Crystal, System, Theory, Remark, Result
amorphous Ga-Zn oxide (Ga:Zn = 1:5), "O atom (bonded to 4 Zn; 3.99 Å from the defect) at interstitial H (charge +1; as a hydroxyl; nearest metals Zn at 2.5 Å, Zn at 2.5 Å, Ga at 2.7 Å, Zn at 2.9 Å and Zn at 3.3 Å)", LAK on r2SCAN geometries, "such values missed their lab check; a learned potential made the glass; the sign means little, as η is near 1", quadrupole coupling C_Q of ¹⁷O 1.25 MHz
bare (101) surface of anatase TiO2, "Ti atom (bonded to 4 Cl, and to 2 O of the surface) of intact adsorbed TiCl4, adsorbate coverage of 0.86 per nm²", PBEsol ΔSCF on r2SCAN+rVV10 geometries, "its lab check passed, but had no case like this; less sure for a transition metal in a compound", core-level Ti 2p3/2 binding-energy shift (relative to the substrate's own line) -0.04 eV